The (P_Si + O_C) complex in 4H-SiC (4H polytype, charge +2, spin 1/2, on the hexagonal site of C and the quasi-cubic site of Si, about Cs symmetry, nucleus: P with 3 C at 1.78 to 1.79 Å, part of the defect and with the most spin) was studied in PBEsol on HSE06 geometries, where its spin density integrated over the atom's Voronoi cell equals 0.423 electrons.

The point defect Cu_Si in diamond cubic Si (Fd-3m) (charge +1, spin 1, about C3v symmetry, nucleus: Si with 4 Si at 2.36 Å, 7.7 Å from the atom with the most spin, mean of 6 alike) was studied in r²SCAN on HSE06 geometries (remark: the ground state is unsure), where its spin density integrated over the atom's Voronoi cell equals 0.013 electrons.